1. Pb₃HgS₂Se₂ (R3m): HSE06 hybrid DFT calculated band gap 1.2 eV
2. WMoNi₂ (Pm): HSEsol density of states within about 0.2 eV of the Fermi level 0.664 states/eV per atom